Computed values

Crystal	Space group	System	Functional	Remark	Highest phonon wavenumber at q = 0 (without LO–TO splitting) [cm-1]
SNF	P-421c	-	HSE06+D3(BJ)	without LO-TO splitting	1210
TiZr₄	R-3m, no. 166	-	PBEsol	without LO-TO splitting	153
Li₂SnF₆	P-31m, no. 162	-	SG4	without LO-TO splitting	547
V₂Al	I4/mmm, no. 139	-	HSE06	without LO-TO splitting	355
Ba₄SiGeS₄Se₄	Pm, no. 6	uniaxially strained by -1.5% along [010]	r²SCAN	without LO-TO splitting	524
1T-TaSe2	P-3m1	-1.6% uniaxial strain along [11-20]	BEEF-vdW	without LO-TO splitting	260
GaAl2P2N	Imm2	-	PBEsol	without LO-TO splitting	525
SnPbSi₆	P-42m, no. 111	-	PBEsol	without LO-TO splitting	447